DFT results

Calculations on tetragonal Nb$_{4}$Ir$_{5}$Zn in P4/mmm with GGA-PBEsol yield a heat of formation of -0.48 eV/atom. With DFT-LDA, we obtain for rhombohedral ordered Cd$_{0.5}$Hg$_{0.5}$O in R-3m a heat of formation of -0.91 eV/atom. Calculations on ScAgZn2 in Fm-3m with HSE (remark: doubtful: it includes the strain energy of another functional's geometry) yield a heat of formation of -0.27 eV/atom. Calculations on tetragonal Y$_{4}$Sc$_{3}$ in I4/mmm with optPBE-vdW (remark: doubtful: it includes the strain energy of another functional's geometry) yield a heat of formation of 0.07 eV/atom. Calculations on Cu4Ag4Al in Cm with PET-OMat-S (machine-learned potential) yield a heat of formation of 0.02 eV/atom. With DFT-LDA, we obtain for In3Al2PSb4 in Cm (remark: doubtful: it includes the strain energy of another functional's geometry) a heat of formation of -0.13 eV/atom. With SG4, we obtain for orthorhombic ordered Sn$_{0.125}$Si$_{0.875}$C in Fmm2 (remark: doubtful: it includes the strain energy of another functional's geometry) a heat of formation of -0.11 eV/atom. With r²SCAN, we obtain for Fe6In2SnPb3 in Imm2 (remark: not the ground state) a heat of formation of 0.21 eV/atom. Calculations on cubic Y$_{3}$Al in Pm-3m with r²SCAN yield a heat of formation of -0.21 eV/atom. Calculations on trigonal Ac$_{2}$S$_{2}$Te in P-3m1 with r2SCAN+SOC yield a heat of formation of -2.39 eV/atom. Calculations on orthorhombic Cu$_{2}$HgSiO$_{4}$ in Pmn2$_{1}$ with r²SCAN yield a heat of formation of -1.34 eV/atom. Calculations on Ba3Sn8Bi in P3m1 with r²SCAN yield a heat of formation of -0.41 eV/atom. With r²SCAN, we obtain for orthorhombic Co$_{2}$Cu$_{3}$AgAl$_{4}$ in Amm2 a heat of formation of 0.09 eV/atom. Calculations on trigonal BaGa$_{2}$Ge$_{2}$ in P-3m1 with r2SCAN+D3(BJ) (remark: doubtful: it includes the strain energy of another functional's geometry) yield a heat of formation of -0.39 eV/atom. With r²SCAN, we obtain for hexagonal Ti$_{2}$Ge in P-62m a heat of formation of -0.68 eV/atom. With r²SCAN, we obtain for tetragonal WPt$_{5}$Zn$_{4}$ in P4/mmm a heat of formation of -0.54 eV/atom. Calculations on V4Cu3Ni in Fmm2 with N12 (remark: doubtful: it includes the strain energy of another functional's geometry) yield a heat of formation of 0.11 eV/atom. Calculations on tetragonal Ca$_{2}$Pd$_{3}$Al$_{4}$Ge in P-4m2 with GGA-PBEsol yield a heat of formation of -0.68 eV/atom. With r²SCAN, we obtain for LaPtPdIn in R3m a heat of formation of -0.94 eV/atom. With SevenNet-0+D3(BJ) (machine-learned potential), we obtain for monoclinic aluminum niobate in C2/m a heat of formation of -2.81 eV/atom. Calculations on tetragonal Hf$_{4}$TiN$_{4}$ in I4/m with TM (remark: doubtful: it includes the strain energy of another functional's geometry) yield a heat of formation of -1.70 eV/atom. With GGA-PBEsol, we obtain for monoclinic Sr$_{3}$Mg$_{2}$Zn$_{7}$ in C2/m a heat of formation of -0.16 eV/atom. Calculations on monoclinic ZrSnTe$_{4}$ in P2/m with r2SCAN+D3(BJ) yield a heat of formation of -0.56 eV/atom. With r²SCAN, we obtain for CuAg3Ge2S6 in P1 a heat of formation of -0.33 eV/atom.